First-principles data

compound  symmetry  system  method  remark  result
trigonal iridium ditelluride  -  +3% biaxial strain in the (0001) plane, other dimensions held  PBE+D3(BJ)  -  mean nearest-neighbor separation 2.687 Å; minimum first-shell coordination distance d<sub>min</sub> of Te 2.687 Å; distance from tellurium to the furthest atom in its first coordination sphere 2.687 Å
AuAg9In2  Cmmm  +2.25% shear strain between [001] and [010]  GGA-PBE  -  mean nearest-neighbor separation 2.931 Å; minimum first-shell coordination distance d<sub>min</sub> of Ag 2.909 Å; distance from silver to the furthest atom in its first coordination sphere 3.045 Å
hexagonal tungstia  P6/mmm  +1% uniaxial strain along [11-20], other dimensions held  GGA-PBE  -  mean nearest-neighbor separation 1.922 Å; minimum first-shell coordination distance d<sub>min</sub> of W 1.917 Å; distance from tungsten to the furthest atom in its first coordination sphere 1.935 Å
orthorhombic Ge<sub>2</sub>N<sub>2</sub>O  Cmc2<sub>1</sub>  -1.6% biaxial strain in the (001) plane  GGA-PBEsol  doubtful  mean nearest-neighbor separation 1.787 Å; minimum first-shell coordination distance d<sub>min</sub> of Ge 1.762 Å; distance from germanium to the furthest atom in its first coordination sphere 1.830 Å
SnSi3O8  C2/m  on the lattice of GeSi3O8  GGA-PBEsol  -  mean nearest-neighbor separation 1.765 Å; ⟨d⟩ from the Sn site to its 6 NNs 1.969 Å
rhombohedral lithium tantalum niobium oxide (Li<sub>2</sub>TaNbO<sub>6</sub>)  R3  +0.75% shear strain between [11-20] and [0001]  GGA-PBE  -  mean nearest-neighbor separation 1.938 Å; minimum first-shell coordination distance d<sub>min</sub> of Ta 1.908 Å; distance from tantalum to the furthest atom in its first coordination sphere 2.126 Å
Pt3Cd4  C2/m  -1.5% biaxial strain in the (001) plane, other dimensions held  GGA-PBE  -  mean nearest-neighbor separation 2.724 Å; minimum first-shell coordination distance d<sub>min</sub> of Pt 2.699 Å; distance from platinum to the furthest atom in its first coordination sphere 2.859 Å
wurtzite ZnS  P63mc  -2.4% biaxial strain in the (0001) plane, other dimensions held  GGA-PBEsol  -  mean nearest-neighbor separation 2.282 Å; minimum first-shell coordination distance d<sub>min</sub> of Zn 2.282 Å; distance from zinc to the furthest atom in its first coordination sphere 2.291 Å